Computed values

Within DFT-PBEsol, TlYbF3 in Pm-3m is found to have an elastic stiffness constant C44 of 18.68 GPa, a median optical transition energy of 7.689 eV, a Poisson's ratio (Hill) of 0.308, a polycrystalline longitudinal elastic wave velocity v_l of 3.592 km/s, an aggregate shear-wave velocity V_S of 1.892 km/s and a θ_D from elastic constants of 248.2 K.
BaSb in C2/m was studied in vdW-DF-cx, where its N(E) within ~0.2 eV of E_F equals 0.229 states/eV per atom, its average Fermi velocity equals 3.158 10⁵ m/s and its total energy with respect to the P-62m structure equals 18.16 meV atom⁻¹.
Within N12-SX, CdHg3Mg4S2Se6 in Cm (-1% uniaxial strain along [010]) is found to have a computed minimum vertical band gap of 1.171 eV.
Within DFT-PBEsol, Pb2MnGa2O6 in R-3m (at 5 GPa) (remark: doubtful) is found to have a volume of 12.7 A^3/atom.
Within DFT-PBEsol, V8Ge in I4/mmm is found to have a computed bandgap energy of 0.00 eV.
CuAlSSe in I212121 was studied in HSEsol, where its computed minimum vertical band gap equals 2.568 eV.
Within r2SCAN+rVV10, Lu in P63/mmc is found to have a N(E) within ~0.2 eV of E_F of 1.645 states/eV per atom and an average Fermi velocity of 3.043 10⁵ m/s.
Within hybrid DFT (HSE06), MgV2O4 in Cmcm (no spin) is found to have a computed bandgap energy of 0.00 eV.
Cd4N2Se in Cmcm was studied in DFT-PBEsol, where its N(E) within ~0.4 eV of E_F equals 0.105 states/eV per atom.
WAl3 in I4/mmm was studied in hybrid DFT (HSE06), where its formation energy equals -0.11 eV atom⁻¹.
4H-SiC in P63mc (started as P63mc (form 2)) was studied in optB88-vdW (remark: doubtful: it includes the strain energy of another functional's geometry), where its total energy with respect to the R3m structure equals 0.06 meV atom⁻¹.
Within DFT (r2SCAN), CoAsS (cobalt arsenide sulfide) in Pmn21 (started as Pmn21) is found to have a total energy with respect to the Pca21 structure of -6.01 meV atom⁻¹.
Within SCAN, TaZr3SnO10 in R3m (remark: doubtful: it includes the strain energy of another functional's geometry) is found to have a formation energy of -3.15 eV atom⁻¹.
Mo2Si in P-31m (+0.75% biaxial strain in the (0001) plane) was studied in DFT (r2SCAN), where its ε_zz (z normal to the (0001) plane) equals -0.896 %.
CuInSi2O6 in R3 was studied in DFT (LDA), where its computed bandgap energy equals 0.38 eV.
Within DFT (r2SCAN), Co2AlSi2 in P-3m1 (+1.12% shear strain between [1-100] and [11-20]) is found to have a computed bandgap energy of 0.00 eV.
MgTaVO6 in Cm was studied in DFT (r2SCAN) (remark: doubtful), where its directional harmonic mean hole mass ⟨1/m_h*⟩⁻¹ equals 2.105 m₀.
Within LAK, Sc4ZnC2Pb in P-6m2 is found to have a N(E) within ~0.2 eV of E_F of 0.581 states/eV per atom.
Hf2Si3C5 in I-4m2 was studied in MACE-MPA-0 (machine-learned potential), where its formation energy equals -0.13 eV atom⁻¹.
Within DFT-PBEsol, Hf6Co4Cu5Au in Amm2 (at 4 GPa) is found to have a volume of 14.8 A^3/atom.
Within DFT-PBEsol, Ru4IrCoSi2 in P-4m2 (on the lattice of Fe4IrCoSi2) is found to have a N(E) within ~0.2 eV of E_F of 1.267 states/eV per atom, a spin polarization around the Fermi energy of -23.69 % and a maximum atom-resolved spin moment of 1.113 Bohr magnetons.
Within GFN1-xTB (tight binding), In2AsP in P4/nmm is found to have a volume of 19.7 A^3/atom.
Within HSE12s, NiPtBi3 in P21/m is found to have a computed bandgap energy of 0.00 eV.
Cs2TlAlCl6 in Fm-3m (+1.5% biaxial strain in the (111) plane, other dimensions held) was studied in GLLB-SC, where its computed bandgap energy equals 6.53 eV.